DFT results

HSE03 gives a (100)-oriented Pd$_8$Al$_2$Sb surface [C2/m] (13.2 Å film) an electron work function of 4.5 eV.
DFT (r2SCAN) gives a (111)-oriented Zr$_2$Ir$_6$B surface [Fm$\bar{3}$m] (18.6 Å film) an electron work function of 5.2 eV.
DFT (PBEsol) gives a (100)-oriented γ-SrRh$_2$As$_2$ surface (8.1 Å film) an electron work function of 4.0 eV.
DFT (PBEsol) gives a (11$\bar{2}$0)-oriented La$_2$IrAg surface [R$\bar{3}$m] (6.3 Å film) an electron work function of 3.1 eV.
DFT (r2SCAN) gives a (110)-oriented Mg$_3$Sc$_4$Cu surface [P4/mmm] (11.5 Å film) an electron work function of 3.5 eV.
DFT (PBEsol) predicts that a (100)-oriented Y$_3$AsS$_2$ surface [Immm] (3.9 Å film) has an electron work function of 2.8 eV.
hybrid DFT (HSE06) predicts that a (110) surface slab of Hf$_3$MoRu$_2$ (about 11 Å thick, with Ir for the outermost Ru) has an electron work function of 4.3 eV.
DFT (PBEsol) gives a (110)-oriented Sr$_2$Ru$_3$O$_8$ surface [C2/m] (10.8 Å film) (remark: doubtful) an electron work function of 3.7 eV.
HSE06+D3(BJ) predicts that a sheet of AgBrCl [Cm] (1 layer) (remark: doubtful) has an electron work function of 6.6 eV.
vdW-DF gives a (10$\bar{1}$0)-oriented Ba$_3$FeSb$_2$O$_6$ surface [P$\bar{3}$m1] (15.0 Å film) (remark: not the ground state) an electron work function of 2.7 eV.
DFT (PBEsol) predicts that a (100)-oriented NiAgCu$_5$ surface [I4mm] (5.3 Å film) has an electron work function of 4.5 eV.
r²SCAN+rVV10 predicts that a (001)-oriented TiCoP surface [Pnma] (13.5 Å film) has an electron work function of 3.8 eV.
hybrid DFT (HSE06) predicts that the (010) surface of Au3Ge2 [P-1] (15.8 Å film) has an electron work function of 4.5 eV.
BLYP predicts that a (001)-oriented TiPd$_8$ surface [I4/mmm] (7.7 Å film) has an electron work function of 4.5 eV.
optB88-vdW predicts that a (100) surface slab of PdAu$_4$Ag$_3$ (about 10 Å thick ({110} on the underlying tetragonal axes)) has an electron work function of 5.1 eV.
HSE12s gives a (100)-oriented MnPt$_7$Si$_2$ surface [I4/mmm] (3.9 Å film) (remark: not the ground state) an electron work function of 5.1 eV.